DFT results

| compound | symmetry | case | functional | maximum PM-phase persistent d-shell moment [Bohr magnetons] | max. d-shell μ_inst [Bohr magnetons] | m*/m_band |
|---|---|---|---|---|---|---|
| CrB-type VB | #63 | [010] axis strained uniaxially by -4.5% | PBEsol+DMFT | 0.106 | 1.757 | 1.169 |